DFT results

formula; symmetry; system; functional; distance of its best site from the core's centre [Å]
W; Im-3m; interstitial B at the 1/2⟨111⟩ edge dislocation, Burgers vector 1/2⟨111⟩, line along ⟨112⟩, glide plane (110), one defect per 7.7 Å of line; PBEsol; 1.2